H-Si(111) surface with each top Si atom singly terminated, etch step (*Si)SiHF2 + HCl(g) → *SiH + SiHClF2(g) (HCl breaking the last Si-Si back bond), 1.15 nm² cell | HSE06-D3(BJ)//r2SCAN+rVV10 (remark: not checked against measurements) | adsorption energy E_ads before reaction (negative = exothermic): -0.23 eV | ΔE (separated reactants → separated products): -0.67 eV | reaction energy ΔEr (free reactants to adsorbed products, desorption excluded): -0.91 eV | energy required to desorb the volatile reaction product: 0.25 eV
α-cristobalite SiO2(101) with 4.9 single Si-OH groups per nm², reaction O-Si(nPr)(OMe)2* + H → O-Si(nPr)(OMe)* + MeOH (ligand's removal by a hydrogen atom; following O-H* + Si(nPr)(OMe)3 → O-Si(nPr)(OMe)2* + MeOH; the grafted Si is bonded to one O of the surface), 1.63 nm² cell | RPBE//r2SCAN+rVV10 (remark: not checked against measurements) | E_ads before reaction (negative = bound): 0.05 eV | ΔE_rxn from the separated reactants to the separated products: 0.09 eV | E(adsorbed products) − E(separated reactants), before desorption: 0.08 eV | energy cost of desorbing the gaseous product from the surface: 0.01 eV
Si0.5Ge0.5(100), with OH on each dimer's Si and H on its Ge, on alternate sides of the row, reaction O-H* + SiMe3(NMe2) → O-SiMe3* + HNMe2 (first ligand exchange), 1.22 nm² cell | rev-vdW-DF2//r2SCAN+rVV10 (remark: not checked against measurements; one random arrangement of the alloy) | E_ads before reaction (negative = bound): -0.81 eV | ΔE_rxn from the separated reactants to the separated products: -0.94 eV | reaction energy ΔE, separated reactants → separated products, at the most favorable site found: -0.98 eV | E(adsorbed products) − E(separated reactants), before desorption: -1.25 eV | energy cost of desorbing the gaseous product from the surface: 0.30 eV
β-Si3N4(0001) surface without terminating groups, etch step CF3I(g) → CF2 (on 1 N) + F (on 1 Si) + I (on 1 Si) (CF3I breaking its C-I bond), 1.50 nm² cell | RPBE//r2SCAN+rVV10 (remark: not checked against measurements; the surface is metastable, as it has a lower form) | adsorption energy E_ads before reaction (negative = exothermic): -0.42 eV | reaction energy ΔEr (product relative to isolated reactants): -3.53 eV
clean InP (110) facet, reaction CBr4(g) → CBr3* + Br* (dissociative adsorption; CBr3 goes to the P atom and Br to the In atom) at two top atoms that surface each other across a trough (bare In and bare P), 1.47 nm² cell | r2SCAN+rVV10 (remark: not checked against measurements) | E_ads before reaction (negative = bound): -0.74 eV | E(product, best site found) − E(separated reactants): -2.11 eV
H-Ge(111) surface with each top Ge atom singly terminated, etch step (*Ge)SiI3 + I2(g) → *GeI + SiI4(g) (I2 breaking the last Si-Ge back bond), 1.25 nm² cell | r2SCAN+rVV10 (remark: not checked against measurements) | adsorption energy E_ads before reaction (negative = exothermic): -0.51 eV | ΔE (separated reactants → separated products): -1.30 eV | reaction energy ΔEr (free reactants to adsorbed products, desorption excluded): -1.72 eV | energy required to desorb the volatile reaction product: 0.42 eV
hydroxylated α-Al2O3(0001), with 15.3 bridging OH per nm², reaction O-H* + Hf(OtBu)4 → O-Hf(OtBu)3* + tBuOH (first ligand exchange), 1.37 nm² cell | HSE06-D3(BJ)//r2SCAN+rVV10 (remark: not checked against measurements) | E_ads before reaction (negative = bound): -1.92 eV | ΔE_rxn from the separated reactants to the separated products: -1.66 eV | reaction energy ΔE, separated reactants → separated products, at the most favorable site found: -2.13 eV | E(adsorbed products) − E(separated reactants), before desorption: -2.12 eV | energy cost of desorbing the gaseous product from the surface: 0.45 eV
SrTiO3(001) (tetragonal phase, TiO2 termination, no adsorbates), etch step CH3Cl(g) → CH3 (on 1 O) + Cl (on 1 Ti) (CH3Cl breaking its C-Cl bond), 1.21 nm² cell | RPBE//r2SCAN+rVV10 (remark: not checked against measurements) | E_ads before reaction (negative = bound): -0.01 eV | ΔE from the separated reactants to the product: -0.62 eV